DFT results

We ran r²SCAN+U on V2Si4O13 (C2) (element: Li) and found that its interstitial lithium storage capacity is 62 mAh/g.
When the neutral nitrogen vacancy in LuTiN2 (R-3m) is calculated with r²SCAN, the net moment change per monovacancy (ΔM_vac) is 0.00 μ_B.